DFT results

Task: estimate the r2SCAN-D4/SMD//B3LYP-D4 result for the aqueous cleavage of the Si-O bond of Si(OH)3-OC(O)CH3 (a cluster model of deposited SiO2) by water (3 further explicit waters, in pure water, associative path) (remark: this method missed its lab check).
Answer: Gibbs energy of the reactant complex relative to the separated reactants (25 °C) 1.8 kJ/mol, Gibbs energy of the first transition state relative to the separated reactants (Si-O forms, 25 °C) 33.1 kJ/mol, Gibbs energy of the intermediate relative to the separated reactants (adduct, 25 °C) 20.6 kJ/mol and Gibbs energy of the product complex relative to the separated reactants (25 °C) -16.7 kJ/mol

Q: What does LAK on r2SCAN geometries give for an O atom (bonded to 4 In at 2.13 to 2.51 Å) in non-crystalline In₂O₃ (defect-free, quenched sample 7) (remark: such values missed their lab check; a learned potential made the glass)?
A: The quadrupole coupling C_Q of ¹⁷O is 2.99 MHz.

Task: estimate the r2SCAN molecular dynamics result for the recoil ejection of HfF from the surface of reconstructed clean m-HfO₂(001) surface, subsequently with O exchanged for 2 F (0.9 per nm²) (kick along the outward normal to the group HfF as a whole with ligands that it shared with its neighbours, which has 6 Hf-O and 1 F-Hf bonds to the surface and whose Hf lies 1.42 Å below the highest atom, 1.06 nm² cell at 0 K, one trajectory after a recoil of 23.85 eV, the departing fragment being the kicked atoms with any ligands that hung on them, less any that have broken away).
Answer: rise of the departing fragment (at 315.27 fs) 6.52 Å

Q: What does HSE06 on r2SCAN geometries give for an O atom (bonded to 1 In and 2 Ga; 2.93 Å from the defect) at an O vacancy holding two H (charge +2; as one H on metal and a hydroxyl; the missing O was bonded to 4 In; nearest metals In at 2.1 Å, In at 2.2 Å, In at 2.5 Å, In at 2.6 Å and Ga at 3.6 Å) in amorphous In-Ga oxide (In:Ga = 2:1) (remark: such values missed their lab check; a learned potential made the glass)?
A: The quadrupole coupling C_Q of ¹⁷O is 5.82 MHz.

Q: What does r2SCAN with semicore states give for an O atom (bonded to 2 Ga and 2 Zn at 1.85 to 2.23 Å) in amorphous Ga-Zn oxide (Ga:Zn = 2:1) (defect-free, quenched sample 3) (remark: such values missed their lab check; a learned potential made the glass)?
A: The quadrupole coupling C_Q of ¹⁷O is -3.98 MHz.

Task: estimate the HSE06 on r2SCAN+rVV10 geometries result for Sr- and Ta-codoped o-Hf₀.₅Zr₀.₅O₂ (Pca2₁), Sr at 3.12% and Ta at 6.25% of the cation sublattice (stress-free, one quasi-random Zr15Hf14Ta2SrO64 cell, lowest unconstrained path found for polarization reversal in 32 formula units) (remark: not checked against measurements).
Answer: switching barrier 44.0 meV per formula unit

Task: estimate the HSE06 on r2SCAN geometries result for a Ga atom (bonded to 4 O; 3.97 Å from the defect) at an O vacancy holding one H (charge +1; as H on metal; the missing O was bonded to 1 In and 2 Ga; nearest metals Ga at 1.9 Å, In at 2.2 Å, Ga at 2.3 Å, Ga at 3.1 Å and Ga at 3.7 Å) in amorphous ternary oxide containing indium and gallium in a mole ratio of 1 to 2 (remark: such values missed their lab check; a learned potential made the glass).
Answer: quadrupole coupling C_Q of ⁷¹Ga 6.7 MHz

Q: What does harmonic transition-state theory on optB88-vdW//rev-vdW-DF2 give for Ni(CH₂CHCH₂)* → Ni(CH₂CHCH)* + H* on the Al-terminated Ni₂Al₃(101̄1) surface (remark: the same calculation in rev-vdW-DF2 missed its lab check on barriers)?
A: The log10 of the forward rate constant in s⁻¹ (200 °C) is 3.3, the log10 of the forward rate constant in s⁻¹ (300 °C) is 4.9, the log10 of the forward rate constant in s⁻¹ (400 °C) is 6.0 and the log10 of the backward rate constant in s⁻¹ (300 °C, per site at unit coverages) is 3.6.

Task: estimate the transition-state theory on r2SCAN+rVV10 result for the reaction Si-O + NH3 → Si-NH2 + H-O of one molecule with one Si-O bond in glassy ZrSiO₄ (at one 1.68 Å bond picked for a low product, with the attacked Si bonded to 4 O, and the leaving O to 1 Si and 2 Zr at angles of 101° and 129° to the bond) (remark: not checked against measurements; a learned potential made the glass; other bonds change too; includes the molecule's move from another atom, where it may react more easily; no tunnelling or back reaction).
Answer: log10 of the prefactor in s⁻¹ (including the zero-point term, 25 °C) 14.4, log10 of the prefactor in s⁻¹ (including the zero-point term, 400 °C) 13.3 and log10 of the prefactor in s⁻¹ (including the zero-point term, 900 °C) 12.9

Task: estimate the r²SCAN result for F trapped at a vacancy of N in Ti2CN [I41/amd] (F next to 6 Ti) (remark: not checked against measurements; the lowest interstitial has a host atom off its site, which may take a high barrier to reach; in the undisturbed crystal it would dissolve less, bind to vacancies much more strongly and perhaps move faster).
Answer: binding energy of interstitial F to the vacancy (positive if they attract, without zero-point energy) 5.13 eV and binding energy of interstitial F to the vacancy (positive if they attract, with zero-point energy) 5.14 eV

Q: What does r2SCAN+rVV10 give for a surface O atom (bonded to Ga, and to Si of the adsorbate; 0.7 Å above the adsorbate-free surface's top heavy atom) beside reacted SiF4 (split into F3Si (on Ga and O) and F (on Ga)) on bare (010) face of beta-Ga₂O₃ (coverage 0.73 per nm²) (remark: the surface is metastable, as it has a lower form; other products may be lower)?
A: The bond length O-Ga is 1.83 Å and the bond length O-Si (to the adsorbate) is 1.58 Å.

Task: estimate the HSE result for a Ge dangling bond (backed by two Si and one Ge) near the interface of SiO2 on relaxed Si0.25Ge0.75(001) (0.9 Å into the Si0.25Ge0.75 from interface 1, total charge -1, reaction: Ge-H + H in a bond of the channel → bare Ge + H2) (remark: one path at one site in one model; the bonds that change differ from those named; this method missed its lab check).
Answer: energy of the initial state relative to the neutral dangling bond alone, H2 in the gas and an electron at the conduction edge of Si0.25Ge0.75 -0.17 eV, energy of the transition state relative to the neutral dangling bond alone, H2 in the gas and an electron at the conduction edge of Si0.25Ge0.75 0.28 eV and energy of the final state relative to the neutral dangling bond alone, H2 in the gas and an electron at the conduction edge of Si0.25Ge0.75 -0.58 eV

Q: What does harmonic transition-state theory on optB88-vdW//rev-vdW-DF2 give for the reaction SiCl2* → SiCl* + Cl* on Si-terminated Mo3Si(110) precovered with 14.8 F per nm² (1.35 nm² cell) (remark: the same calculation in rev-vdW-DF2 missed its lab check on clean surfaces' barriers; the layer has a lower arrangement that the search missed; the barrier may be too high, as the path starts above the reactants' lowest state; the surface itself rearranges; counts from the reactant's rearranged layer; the top may be too high, as its layer is in a higher form than the reactant's; may include a further rebuilding of the surface; any barrier to entering the layer is left out; only an estimate, as no saddle converged)?
A: The log10 of the reaction probability per collision from the gas (300 °C, if the layer doesn't block it) is -3.6.

Q: What does rev-vdW-DF2 give for Ti(0001) with subsurface interstitial Cl (1.9 Cl atoms/nm², most stable site 2.15 to 4.3 Å deep) (remark: magnetic, but relaxed without spin)?
A: The vibrational frequency of Cl in the fixed host (lowest of three modes) is 311 cm⁻¹, the vibrational frequency of Cl in the fixed host (middle of three modes) is 313 cm⁻¹ and the vibrational frequency of Cl in the fixed host (highest of three modes) is 353 cm⁻¹.

Task: estimate the TASK result for a vacant As site close to the coherent, pseudomorphic In₀.₅Ga₀.₅P/GaAs(001) interface (2.1 Å into the GaAs from interface 1, at a site bonded to 4 Ga) (remark: one site in one model; a metastable level in HSE06; includes a wider rearrangement of the stack; the same calculation in HSE06 missed its lab check).
Answer: transition level above valence band of GaAs (-1/-2) 1.21 eV

Task: estimate the r²SCAN result for an O atom (bonded to 1 In and 2 Ga; 3.23 Å from the defect) at an O vacancy (charge +2; the missing O was bonded to 2 Ga and 1 Zn; nearest metals Ga at 2.2 Å, Zn at 2.5 Å, Ga at 2.9 Å, Ga at 3.0 Å and Ga at 3.2 Å) in amorphous In-Ga-Zn oxide (In:Ga:Zn = 1:4:1) (remark: not checked against measurements; a learned potential made the glass; includes a lasting rearrangement of the glass; without the cell's charged background, about 0.2 eV higher per unit of positive charge; with the core hole its sign may differ).
Answer: initial-state O 1s binding-energy shift (relative to its element's mean in the defect-free film) -0.56 eV and initial-state O 1s binding-energy shift (relative to the same atom without the defect) -0.28 eV